Computed values

Compound  Symmetry  Theory  r2SCAN+SOC band gap [eV]
Hg3SeS2  P42/mnm  r²SCAN with spin-orbit coupling  0.00
CdZnO2  I-42d  r²SCAN with spin-orbit coupling  0.34
half-Heusler NbIrGe  -  r²SCAN with spin-orbit coupling  0.82
hexagonal BaZrSe3  P63/mmc  r²SCAN with spin-orbit coupling  0.00
Y2Te3  P4_2/mmc  r²SCAN with spin-orbit coupling  0.00